With r2SCAN+rVV10, we obtain for the reaction Al-N + H2 → Al-H + H-N of one molecule with one Al-N bond in Al<sub>3</sub>O<sub>3</sub>N in the amorphous state (product state of a bond of 1.89 Å taken as typical, attacked Al having 1 O and 3 N neighbours, leaving N having 4 Al neighbours at 82°, 88° and 114° from the bond) (remark: a learned potential made the glass; other bonds change too; the attacked bond doesn't fully break) a net Bader charge of the aluminum atom under attack of 2.43 e, a partial charge (Bader) on the leaving N of -2.01 e, an AIM charge on the attacking hydrogen atom from the reactant molecule of -0.80 e and a transferred-H Bader charge of 0.40 e.